Simulation summary

[PET-OMat-S (machine-learned potential)] Cd₇Al in P4/mmm: mean atomic volume = 22.1 A^3/atom